Relaxed structures from a DFT study of these cases:
- Ti on Al's site with added H near the interface of amorphous Al2O3 on amorphous InGaZnO4
- Ti on Al's site near the interface of amorphous Al2O3 on amorphous InGaZnO4

They can include metastable forms and reference structures, such as a clean host or a free molecule. Learned potentials proposed many of the starting structures, and made any amorphous part.

A periodic cell (Al51Ga20In20O158TiZn20, charge +1), relaxed in r2SCAN:
270
Lattice="11 0 0 0 11 0 0 0 25.6374" pbc="T T T"
O 7.571 9.489 0.222
O 0.275 9.925 0.248
Ga 8.288 3.757 0.332
In 2.567 3.953 0.519
Zn 6.959 0.26 0.704
Zn 3.551 0.545 0.698
O 5.695 7.188 0.655
Ga 5.688 5.304 1.081
O 8.964 5.332 1.104
In 3.57 7.518 1.086
O 1.387 7.731 1.145
In 9.408 9.097 1.053
O 5.857 3.234 1.178
In 10.947 6.151 1.192
O 3.835 5.39 1.331
O 9.083 2.66 1.611
O 3.338 9.823 1.613
O 3.093 2.204 1.662
Zn 10.986 2.898 1.661
O 0.41 0.974 1.753
Zn 1.461 9.655 1.851
O 0.93 4.475 2.193
O 5.82 0.293 2.364
O 8.78 10.62 2.445
O 9.644 7.555 2.531
Ga 5.781 2.126 2.577
O 6.386 5.559 2.862
Zn 8.439 5.829 2.96
Ga 10.355 0.306 3.087
O 4.289 7.704 3.091
Ga 2.839 2.025 3.456
Zn 8.847 2.888 3.51
O 0.392 9.739 3.503
In 4.252 9.884 3.511
O 1.039 6.713 3.71
O 7.15 2.11 3.823
O 4.589 2.694 3.9
Zn 4.974 4.707 3.967
Ga 1.325 4.875 3.991
Ga 10.732 7.989 3.969
In 7.359 10.929 4.114
O 2.899 0.373 4.21
O 9.377 4.556 4.251
Zn 2.862 7.118 4.264
In 6.024 7.329 4.283
O 1.621 3.013 4.36
O 10.097 1.474 4.484
O 6.01 9.397 4.481
O 3.197 5.193 4.581
O 7.936 6.898 4.945
O 2.935 8.834 5.118
Zn 1.574 10.186 5.062
O 8.765 10.061 5.434
Ga 5.741 2.447 5.491
O 6.176 4.26 5.52
Zn 0.139 2.942 5.652
O 10.657 8.136 5.769
O 6.619 0.92 5.943
O 0.856 4.913 5.933
In 8.289 5.008 5.941
O 5.058 6.826 6.116
In 2.808 4.072 6.408
In 9.763 0.532 6.458
In 8.661 8.236 6.535
O 4.178 2.367 6.594
Zn 0.283 6.553 6.751
O 0.799 10.743 6.757
In 3.87 8.302 6.911
O 9.76 2.616 7.032
Zn 2.791 0.931 7.057
O 1.534 2.509 7.158
Zn 5.661 5.383 7.345
O 4.143 10.404 7.293
O 9.382 6.327 7.363
O 1.731 7.704 7.616
In 6.356 10.82 7.639
O 7.045 8.807 7.726
O 7.451 4.433 7.764
Ga 0.807 9.308 7.947
O 8.443 0.424 8.127
O 4.013 4.522 8.081
In 8.093 2.566 8.469
Ga 4.423 2.704 8.557
O 6.095 1.899 8.65
In 0.246 3.045 8.735
O 10.126 9.082 8.711
Zn 8.5 5.584 9.013
O 4.21 8.311 9
O 3.348 1.166 9.097
Ga 3.902 10.207 9.222
O 5.993 6.07 9.251
O 1.979 9.776 9.38
O 10.958 1.185 9.635
O 9.454 3.871 9.591
Zn 2.294 7.611 9.563
In 6.344 8.127 9.568
O 5.739 10.387 9.736
O 1.655 3.913 9.982
In 9.386 10.919 9.951
Zn 1.684 0.565 10.073
Ga 4.697 5.256 10.263
O 0.511 6.953 10.35
O 8.372 7.083 10.285
Ga 10.011 7.956 10.273
O 4.53 3.388 10.402
Zn 6.141 1.241 10.521
O 8.109 1.527 10.579
O 3.224 6.396 10.729
Ga 2.863 3.055 11.162
O 9.854 9.463 11.386
In 1.196 5.364 11.508
In 9.147 3.013 11.563
O 2.25 1.418 11.69
O 6.104 8.268 11.709
O 3.611 9.345 11.777
Ga 4.352 7.453 11.919
O 5.365 5.798 12.01
Zn 7.348 6.382 11.974
O 5.37 0.922 12.215
O 10.95 3.525 12.282
O 7.91 4.507 12.281
Zn 5.44 10.027 12.302
O 2.691 4.247 12.542
O 10.223 0.811 12.825
Ga 0.977 1.446 12.973
Ga 10.606 9.893 13.063
O 0.783 8.406 13.284
Ga 2.546 9.164 13.269
Zn 4.232 4.899 13.427
O 0.436 5.718 13.493
O 3.437 7.394 13.502
Ga 5.841 1.787 13.695
O 8.208 7.108 13.679
O 7.735 2.174 13.839
O 5.58 3.571 13.81
Al 7.333 3.947 13.832
O 1.424 10.752 13.821
Al 0.13 4.066 14.018
O 6.378 10.024 14.176
O 1.034 2.585 14.326
Ga 7.15 8.386 14.411
Al 0.709 7.106 14.474
O 9.456 9.88 14.508
O 9.411 4.222 14.681
In 9.208 1.006 14.806
O 7.114 5.245 15.05
O 3.126 9.29 15.098
Ti 8.893 5.959 15.185
O 4.053 5.654 15.344
Al 3.67 7.521 15.328
O 5.26 1.337 15.421
O 5.691 7.535 15.416
O 10.252 7.273 15.488
O 1.959 6.794 15.623
Al 1.878 10.429 15.623
Al 6.168 10.849 15.762
O 3.01 3.391 15.893
O 0.614 4.318 16.003
Al 5.671 5.701 16.004
Al 9.772 8.929 15.983
Al 1.348 2.543 16.082
Al 2.405 5.072 16.073
O 8.046 8.398 16.167
O 7.802 0.312 16.271
O 2.12 0.985 16.309
O 10.42 1.982 16.269
O 0.394 9.664 16.349
Al 4.534 2.713 16.436
Al 9.758 3.612 16.688
O 5.634 4.06 16.869
O 5.512 9.696 16.892
O 8.874 5.221 16.972
Al 6.513 8.145 17.044
O 8.043 2.867 17.186
O 3.866 7.653 17.305
O 6.559 6.324 17.499
Al 7.248 4.408 17.575
O 2.659 10.152 17.698
Al 7.867 1.217 17.792
O 2.447 5.239 17.842
O 4.206 1.868 17.941
Al 4.119 9.294 17.868
O 1.437 2.591 18.061
Al 0.906 9.585 18.082
Al 2.552 1.024 18.159
Al 2.678 6.882 18.379
O 10.237 3.532 18.491
O 6.461 0.569 18.649
O 1.309 7.946 18.562
O 10.135 9.101 18.595
Al 1.142 4.325 18.682
O 0.819 0.225 18.845
O 9.303 0.867 18.765
Al 10.849 1.836 18.788
O 6.813 8.479 18.772
O 0.08 5.729 18.94
Al 7.213 6.749 19.208
O 7.522 4.711 19.324
Al 9.436 5.027 19.341
Al 10.658 7.436 19.314
O 8.938 6.801 19.418
Al 5.064 1.501 19.486
O 4.543 9.322 19.63
Al 9.452 10.337 19.675
Al 6.367 9.968 19.801
O 3.255 0.865 19.926
O 3.444 6.733 19.964
O 1.888 4.238 20.361
O 5.939 6.353 20.378
O 0.434 1.938 20.508
O 5.962 2.789 20.461
O 7.966 10.24 20.535
Al 0.989 0.197 20.742
Al 6.132 4.595 20.815
Al 4.848 7.75 20.761
O 5.52 0.338 20.875
O 2.041 9.729 20.85
O 9.797 4.649 21.022
O 0.1 7.459 21.037
Al 3.736 10.438 20.976
Al 2.952 5.475 21.093
O 10.432 10.401 21.096
Al 1.319 3.011 21.526
O 6.21 8.768 21.451
O 4.37 4.56 21.656
Al 6.578 1.639 21.832
Al 1.651 8.171 21.797
Al 0.069 5.776 21.881
O 3.622 8.268 22.013
Al 7.581 9.62 22.149
O 1.841 6.295 22.189
O 8.244 2.332 22.268
O 7.176 4.85 22.314
Al 8.842 4.177 22.441
O 1.011 0.463 22.548
O 2.706 2.444 22.52
O 0.508 4.014 22.689
O 3.86 10.918 22.783
Al 4.141 3.369 22.948
Al 10.601 10.249 22.886
O 6.957 0.098 23.011
O 9.053 9.084 22.996
O 5.604 2.395 23.142
O 9.777 5.939 23.126
Al 2.474 0.849 23.333
O 0.758 8.864 23.29
O 5.012 6.437 23.59
Al 4.139 7.912 23.645
Al 6.568 5.767 23.719
Al 9.271 7.471 23.781
Al 5.337 10.825 23.772
Al 8.704 1.723 23.888
O 10 0.537 24.196
O 9.319 3.537 24.21
O 7.569 7.174 24.196
O 5.355 9.119 24.262
Al 0.102 3.953 24.366
O 4.059 3.481 24.71
O 2.822 8.054 24.774
O 2.147 0.542 24.991
Al 5.712 2.644 25.035
Al 1.039 8.402 25.028
O 6.694 4.613 25.1
O 7.502 1.954 25.192
O 0.993 5.17 25.243
O 10.261 7.674 25.242
Al 6.556 8.229 25.215
O 5.196 0.814 25.251
O 0.587 2.588 25.365
Al 0.443 0.755 25.522

A periodic cell (Al51Ga20In20O158TiZn20, charge +1), relaxed in r2SCAN:
270
Lattice="11 0 0 0 11 0 0 0 25.6374" pbc="T T T"
O 7.579 9.487 0.216
O 0.279 9.914 0.235
Ga 8.296 3.757 0.322
In 2.571 3.946 0.506
O 5.696 7.186 0.647
Zn 6.954 0.258 0.688
Zn 3.553 0.538 0.677
Ga 5.689 5.301 1.08
O 8.962 5.334 1.101
In 3.57 7.512 1.084
O 1.387 7.719 1.135
In 9.412 9.087 1.056
O 5.851 3.228 1.174
In 10.947 6.141 1.18
O 3.836 5.385 1.319
O 3.083 2.196 1.647
O 9.083 2.663 1.611
Zn 10.988 2.887 1.648
O 3.338 9.814 1.597
O 0.405 0.962 1.742
Zn 1.46 9.643 1.846
O 0.929 4.468 2.187
O 5.819 0.287 2.349
O 9.639 7.544 2.539
O 8.786 10.603 2.457
Ga 5.788 2.119 2.575
O 6.382 5.555 2.867
Zn 8.438 5.816 2.963
Ga 10.361 0.299 3.09
O 4.279 7.696 3.094
Ga 2.834 2.019 3.444
Zn 8.847 2.876 3.513
O 0.393 9.726 3.504
In 4.258 9.877 3.496
O 1.035 6.709 3.717
O 7.151 2.092 3.826
O 4.586 2.681 3.895
Zn 4.972 4.692 3.973
Ga 1.324 4.867 3.985
Ga 10.723 7.981 3.982
In 7.363 10.918 4.123
O 2.896 0.358 4.177
O 9.35 4.551 4.262
Zn 2.856 7.116 4.278
In 6.015 7.317 4.293
O 1.619 3.001 4.365
O 10.094 1.462 4.489
O 6.014 9.383 4.462
O 3.193 5.186 4.58
O 7.914 6.885 4.993
O 2.938 8.828 5.14
Zn 1.584 10.187 5.054
Ga 5.715 2.425 5.502
O 6.161 4.237 5.532
O 8.748 10.052 5.469
Zn 0.123 2.938 5.666
O 10.633 8.12 5.785
O 6.583 0.892 5.944
O 0.84 4.902 5.919
In 8.269 4.982 5.965
O 5.047 6.826 6.132
In 2.787 4.055 6.404
In 9.746 0.535 6.479
O 4.145 2.344 6.599
In 8.634 8.227 6.571
Zn 0.264 6.529 6.749
O 0.795 10.737 6.746
In 3.854 8.285 6.943
O 9.723 2.618 7.034
Zn 2.749 0.927 7.091
O 1.499 2.511 7.179
O 4.137 10.391 7.317
Zn 5.644 5.38 7.356
O 9.373 6.308 7.399
O 1.711 7.679 7.632
In 6.34 10.818 7.668
O 7.418 4.413 7.794
O 7.03 8.81 7.799
Ga 0.784 9.291 7.921
O 8.424 0.403 8.146
O 3.995 4.515 8.066
In 8.079 2.54 8.511
Ga 4.401 2.702 8.562
O 6.065 1.864 8.654
O 10.105 9.063 8.703
In 0.235 3.041 8.784
Zn 8.508 5.514 9.03
O 3.317 1.161 9.117
O 4.178 8.311 9.05
Ga 3.858 10.21 9.226
O 5.936 6.102 9.258
O 1.94 9.766 9.358
O 10.912 1.143 9.608
O 9.431 3.809 9.638
Zn 2.232 7.604 9.592
In 6.294 8.135 9.642
O 5.679 10.367 9.837
O 1.668 3.906 10.003
In 9.344 10.895 9.999
Zn 1.63 0.53 10.101
Ga 9.96 7.898 10.199
Ga 4.661 5.272 10.275
O 8.297 7.046 10.27
O 4.524 3.407 10.391
O 0.476 6.941 10.422
Zn 6.107 1.266 10.552
O 8.058 1.489 10.587
O 3.189 6.391 10.752
Ga 2.856 3.013 11.18
O 9.662 9.347 11.377
In 1.191 5.332 11.604
O 2.178 1.401 11.692
In 9.228 2.829 11.668
O 3.411 9.328 11.793
O 5.419 5.895 11.995
Zn 7.486 6.222 11.954
Ga 4.222 7.474 11.963
O 5.926 8.439 11.973
O 5.211 1.184 12.225
O 10.951 3.692 12.267
Zn 5.043 10.29 12.313
O 8.096 4.475 12.365
O 2.801 4.227 12.542
O 10.121 1.055 12.768
Ga 0.943 1.276 13.029
Ga 9.794 8.94 13.179
Ga 2.317 9.133 13.294
Zn 4.354 4.843 13.387
O 8.338 7.67 13.393
O 0.561 8.306 13.428
O 3.247 7.358 13.499
Ga 5.912 1.972 13.681
O 0.562 5.638 13.668
O 7.771 2.128 13.795
Ga 6.694 8.43 13.755
O 1.582 10.77 13.884
O 5.846 3.778 14.001
Al 0.055 4.005 14.048
Al 7.729 3.968 14.004
O 6.284 10.185 14.057
O 0.981 2.521 14.338
Al 0.692 7.023 14.648
O 9.536 9.918 14.695
In 9.322 1.032 14.778
O 9.419 3.86 14.84
O 7.388 5.52 14.946
O 3.167 9.249 15.09
O 5.751 7.597 15.224
O 4.112 5.697 15.314
Al 3.658 7.519 15.307
O 5.313 1.429 15.385
Al 2.009 10.47 15.611
O 10.268 7.297 15.689
Al 6.203 10.922 15.662
O 3.076 3.411 15.83
Al 5.787 5.669 15.809
O 1.993 6.799 15.766
Ti 8.599 6.501 15.957
Al 1.42 2.521 16.076
O 0.666 4.266 16.102
Al 2.453 5.057 16.078
O 7.837 0.296 16.231
Al 9.897 9.05 16.241
O 2.288 1.014 16.313
Al 4.593 2.75 16.403
O 8.197 8.304 16.39
O 0.57 9.694 16.365
O 10.541 1.862 16.453
Al 9.845 3.55 16.647
O 5.737 4.113 16.78
O 5.543 9.756 16.789
Al 6.487 8.226 16.925
O 8.078 2.799 17.223
O 8.934 5.133 17.161
O 6.759 6.39 17.275
O 4.009 7.662 17.301
Al 7.271 4.284 17.633
O 2.788 10.192 17.727
Al 7.9 1.143 17.774
O 4.314 1.961 17.941
O 2.544 5.217 17.851
Al 4.226 9.315 17.866
O 1.541 2.583 18.063
Al 1.072 9.61 18.068
Al 2.665 1.075 18.154
Al 2.758 6.881 18.333
O 10.165 9.102 18.406
O 10.304 3.512 18.488
O 1.391 7.962 18.549
O 6.488 0.527 18.645
Al 1.171 4.311 18.624
O 9.331 0.812 18.746
Al 10.892 1.793 18.653
O 6.732 8.474 18.698
O 0.875 0.206 18.829
O 0.12 5.746 18.841
Al 9.478 5.041 19.236
Al 7.23 6.783 19.152
Al 10.722 7.434 19.235
O 7.492 4.762 19.312
O 8.967 6.843 19.3
Al 5.133 1.519 19.481
O 4.57 9.346 19.645
Al 9.495 10.286 19.616
Al 6.39 9.962 19.798
O 3.352 0.904 19.898
O 3.462 6.746 19.952
O 1.864 4.258 20.341
O 5.951 6.38 20.323
O 0.445 1.919 20.448
O 6.015 2.811 20.447
O 8.015 10.143 20.486
Al 0.984 0.2 20.713
Al 6.145 4.625 20.806
Al 4.854 7.761 20.754
O 2.082 9.761 20.834
O 5.586 0.356 20.88
O 9.784 4.715 20.948
O 0.129 7.476 20.964
O 10.466 10.332 21.046
Al 3.768 10.48 20.954
Al 2.949 5.478 21.062
O 6.223 8.767 21.449
Al 1.292 3.009 21.479
O 4.376 4.567 21.628
Al 6.611 1.664 21.829
Al 0.067 5.795 21.823
Al 1.676 8.181 21.768
O 3.623 8.255 22.01
Al 7.604 9.616 22.132
O 1.832 6.292 22.162
O 8.276 2.35 22.255
O 7.196 4.867 22.298
Al 8.882 4.207 22.404
O 1.001 0.463 22.521
O 2.687 2.461 22.497
O 0.44 3.989 22.645
O 3.874 10.943 22.759
Al 4.139 3.371 22.923
Al 10.612 10.236 22.859
O 6.992 0.101 22.999
O 9.07 9.08 22.983
O 5.614 2.409 23.123
O 9.783 5.956 23.08
Al 2.468 0.856 23.306
O 0.77 8.853 23.266
O 5.027 6.437 23.575
Al 4.147 7.907 23.64
Al 6.582 5.764 23.715
Al 5.355 10.831 23.747
Al 9.277 7.47 23.772
Al 8.719 1.734 23.879
O 10.008 0.534 24.176
O 9.319 3.555 24.21
O 7.579 7.172 24.196
O 5.363 9.124 24.247
Al 0.107 3.938 24.343
O 4.057 3.477 24.688
O 2.829 8.045 24.767
O 2.149 0.535 24.965
Al 5.717 2.651 25.023
Al 1.045 8.394 25.013
O 6.693 4.608 25.095
O 5.202 0.816 25.23
O 7.508 1.958 25.179
O 0.996 5.156 25.223
O 10.268 7.666 25.232
Al 6.56 8.229 25.207
O 0.587 2.576 25.349
Al 0.445 0.743 25.507

A periodic cell (Al51Ga20In20O158TiZn20, net moment 1 μB), relaxed in r2SCAN:
270
Lattice="11 0 0 0 11 0 0 0 25.6374" pbc="T T T"
O 7.586 9.498 0.197
O 0.293 9.925 0.225
Ga 8.302 3.77 0.322
In 2.573 3.942 0.51
O 5.703 7.191 0.644
Zn 6.978 0.271 0.7
Zn 3.57 0.537 0.678
In 9.419 9.097 1.044
Ga 5.689 5.301 1.084
O 8.965 5.346 1.099
In 3.574 7.516 1.081
O 1.392 7.728 1.129
O 5.851 3.229 1.173
In 10.955 6.147 1.184
O 3.836 5.391 1.302
O 9.088 2.668 1.6
O 3.344 9.815 1.598
O 0.409 0.967 1.738
O 3.098 2.191 1.654
Zn 10.991 2.892 1.655
Zn 1.464 9.648 1.846
O 0.949 4.468 2.174
O 5.82 0.293 2.343
O 8.783 10.619 2.43
O 9.642 7.556 2.522
Ga 5.782 2.125 2.582
O 6.373 5.537 2.868
Zn 8.435 5.825 2.967
Ga 10.359 0.299 3.084
O 4.266 7.683 3.097
Ga 2.827 2.005 3.451
Zn 8.85 2.867 3.508
O 0.396 9.729 3.499
In 4.246 9.866 3.51
O 1.018 6.694 3.708
O 7.149 2.095 3.829
O 4.578 2.673 3.913
Zn 4.973 4.683 3.995
Ga 1.319 4.849 3.988
Ga 10.719 7.985 3.971
In 7.348 10.915 4.109
O 2.891 0.35 4.202
O 9.373 4.543 4.239
O 1.596 2.987 4.345
Zn 2.835 7.105 4.268
In 5.995 7.297 4.313
O 6.011 9.364 4.449
O 10.087 1.457 4.484
O 3.191 5.179 4.601
O 7.914 6.854 4.957
O 2.93 8.809 5.146
Zn 1.571 10.17 5.077
O 8.733 10.044 5.443
Ga 5.701 2.418 5.52
O 6.163 4.223 5.554
Zn 0.128 2.92 5.671
O 10.632 8.134 5.775
O 6.53 0.862 5.931
O 0.848 4.893 5.923
In 8.282 4.947 5.947
O 5.067 6.797 6.184
In 9.729 0.523 6.472
In 2.786 4.082 6.452
In 8.612 8.207 6.526
O 4.141 2.383 6.649
Zn 0.278 6.536 6.725
O 0.777 10.728 6.769
O 9.713 2.616 7.029
In 3.828 8.251 6.959
Zn 2.75 0.904 7.093
O 1.51 2.505 7.181
O 9.398 6.295 7.341
O 4.128 10.356 7.336
Zn 5.696 5.364 7.402
O 1.682 7.678 7.643
In 6.331 10.786 7.664
O 7.441 4.43 7.813
O 7.02 8.775 7.776
Ga 0.74 9.286 7.948
O 8.403 0.391 8.136
O 4.006 4.546 8.158
In 8.065 2.524 8.519
Ga 4.376 2.65 8.611
O 6.049 1.843 8.675
In 0.227 2.999 8.783
O 10.086 9.065 8.796
Zn 8.676 5.49 8.976
O 3.292 1.105 9.116
O 4.184 8.254 9.064
Ga 3.855 10.157 9.252
O 5.936 6.014 9.434
O 1.928 9.723 9.386
O 10.887 1.113 9.634
O 9.438 3.774 9.646
Zn 2.131 7.631 9.617
In 6.305 8.11 9.633
O 5.68 10.319 9.851
O 1.641 3.9 10.007
In 9.316 10.847 10.009
Zn 1.612 0.499 10.1
Ga 4.403 5.225 10.124
O 8.255 6.986 10.222
Ga 9.879 7.888 10.296
O 4.434 3.358 10.419
O 0.39 6.921 10.438
Zn 6.106 1.208 10.563
O 8.047 1.454 10.583
O 3.051 6.39 10.742
Ga 2.779 2.996 11.224
Zn 7.072 5.739 11.377
O 9.539 9.308 11.488
In 1.112 5.329 11.606
O 2.143 1.367 11.698
In 9.22 2.764 11.685
O 3.448 9.292 11.782
O 5.204 5.776 11.956
Ga 4.19 7.415 11.951
O 5.955 8.32 12.007
O 5.197 1.111 12.223
O 10.924 3.672 12.276
O 8.022 4.403 12.285
Zn 5.111 10.206 12.33
O 2.689 4.203 12.589
O 10.112 1.016 12.787
Ga 0.927 1.242 13.047
Ga 9.819 8.992 13.302
Ga 2.355 9.135 13.298
Zn 4.272 4.775 13.414
O 0.589 8.335 13.447
O 3.234 7.36 13.508
Ga 5.894 1.939 13.656
O 0.474 5.663 13.668
Ga 6.743 8.337 13.744
O 7.748 2.113 13.761
O 8.471 7.684 13.79
O 1.633 10.769 13.894
O 5.802 3.739 13.968
Al 7.689 3.967 13.963
O 6.338 10.118 14.048
Al 0.057 3.998 14.051
O 0.96 2.492 14.348
Al 0.708 7.038 14.65
In 9.321 1.105 14.809
O 9.409 3.777 14.794
O 9.625 10.008 14.807
O 7.366 5.487 14.914
O 3.221 9.262 15.098
O 5.774 7.582 15.24
O 4.115 5.7 15.312
Al 3.672 7.523 15.311
O 5.302 1.396 15.367
Al 2.057 10.48 15.617
Al 6.226 10.903 15.633
O 10.335 7.356 15.743
O 3.089 3.417 15.819
Al 5.795 5.678 15.794
Ti 8.616 6.648 15.765
O 2.01 6.804 15.765
Al 1.427 2.535 16.077
O 0.677 4.286 16.051
Al 2.466 5.065 16.076
O 7.825 0.358 16.228
O 2.301 1.03 16.322
Al 9.959 9.092 16.333
Al 4.62 2.754 16.378
O 0.651 9.697 16.396
O 10.564 1.906 16.51
O 8.229 8.34 16.453
Al 9.841 3.615 16.628
O 5.76 4.114 16.749
O 5.576 9.756 16.789
Al 6.504 8.219 16.936
O 8.954 5.216 17.036
O 8.101 2.856 17.224
O 6.727 6.392 17.286
O 4.009 7.681 17.305
Al 7.319 4.386 17.555
Al 7.895 1.2 17.769
O 2.545 5.233 17.849
O 2.841 10.234 17.756
O 4.336 1.989 17.933
Al 4.261 9.328 17.869
O 1.563 2.621 18.06
Al 1.14 9.644 18.091
Al 2.69 1.114 18.154
Al 2.767 6.896 18.334
O 10.181 9.141 18.391
O 10.323 3.57 18.472
O 6.502 0.551 18.649
Al 10.894 1.828 18.598
Al 1.177 4.335 18.638
O 1.413 7.992 18.574
O 9.331 0.847 18.737
O 6.734 8.484 18.709
O 0.891 0.241 18.822
O 0.143 5.783 18.855
Al 7.247 6.788 19.137
Al 9.491 5.08 19.224
Al 10.733 7.466 19.235
O 7.529 4.797 19.272
O 8.984 6.878 19.31
Al 5.154 1.549 19.473
Al 9.505 10.326 19.606
O 4.587 9.368 19.652
Al 6.404 9.984 19.795
O 3.37 0.947 19.901
O 3.484 6.757 19.948
O 1.878 4.279 20.347
O 5.975 6.394 20.326
O 0.446 1.954 20.427
O 6.042 2.835 20.444
O 8.03 10.163 20.481
Al 0.99 0.239 20.701
Al 6.169 4.643 20.795
Al 4.875 7.778 20.751
O 2.095 9.797 20.825
O 5.6 0.381 20.879
O 9.799 4.739 20.938
Al 3.783 10.514 20.945
O 0.138 7.512 20.967
O 10.478 10.361 21.035
Al 2.966 5.497 21.064
Al 1.296 3.026 21.475
O 6.236 8.787 21.455
O 4.392 4.581 21.625
Al 6.626 1.683 21.827
Al 0.076 5.821 21.812
Al 1.69 8.209 21.761
O 3.632 8.268 22.003
Al 7.619 9.634 22.127
O 1.84 6.312 22.154
O 8.292 2.363 22.252
O 7.214 4.879 22.293
Al 8.904 4.225 22.398
O 1.01 0.497 22.51
O 2.695 2.482 22.494
O 0.439 4.002 22.642
Al 10.627 10.259 22.85
O 3.885 10.961 22.753
Al 4.151 3.386 22.921
O 7.003 0.115 22.995
O 9.086 9.096 22.975
O 5.626 2.425 23.119
O 9.791 5.975 23.069
Al 2.479 0.876 23.302
O 0.79 8.884 23.259
O 5.038 6.448 23.565
Al 4.154 7.916 23.634
Al 6.592 5.771 23.711
Al 5.367 10.84 23.744
Al 9.283 7.485 23.765
Al 8.731 1.751 23.878
O 10.02 0.55 24.169
O 9.329 3.571 24.208
O 7.586 7.183 24.19
O 5.367 9.132 24.243
Al 0.117 3.949 24.343
O 4.062 3.481 24.686
O 2.835 8.05 24.76
O 2.163 0.548 24.959
Al 5.724 2.656 25.023
Al 1.053 8.405 25.007
O 6.696 4.615 25.091
O 5.212 0.823 25.224
O 7.517 1.968 25.173
O 1.002 5.169 25.218
O 10.28 7.678 25.218
Al 6.564 8.237 25.205
O 0.6 2.587 25.347
Al 0.459 0.753 25.506
